TiCuAgF8 (space group P3m1, #156) by HSE12s -> magnetic moment per atom 0.14 Bohr magnetons per atom
MoGeSi (space group P4/mmm) by LDA (remark: doubtful: it includes the strain energy of another functional's geometry) -> formation enthalpy -0.36 eV/atom
V2Al3 (space group P4132), (001) surface, 10.0 Å film by r2SCAN+rVV10 -> vacuum work function 4.28 eV
CuInTe2 (copper indium telluride) (space group Pmn21, #31), (1 0 0) face, 8.8 Å thick by PBEsol -> calculated minimum direct band gap 0.505 eV; vs expt.: bulk CuInTe2 (chalcopyrite, I-42d): band gap 0.95 eV (298 K)
FeCoNi2(10-10) surface (space group P-3m1, #164), 6.4 Å thick by HISS -> electronic density of states near the Fermi level (within about 0.2 eV) 0.251 states/eV per atom, spin polarization P close to the Fermi level 10.03 %, largest on-site spin moment 3.260 μB
Li8Be4Sn3Ge (space group P-43m, #215) by rSCAN (remark: doubtful: it includes the strain energy of another functional's geometry) -> formation enthalpy -0.19 eV/atom
Nb4VIr5(1 1 0) surface (space group P4/mmm, #123), 4.0 Å thick by PBEsol (remark: doubtful) -> electronic density of states near the Fermi level (within about 0.2 eV) 1.177 states/eV per atom
MgHg2Zn5S8 (space group P3m1, #156), Al_Zn center (site 4 of 5), on 1 of 15 sublattice sites by TM (remark: doubtful: it includes the strain energy of another functional's geometry) -> ΔE_sub 0.23 eV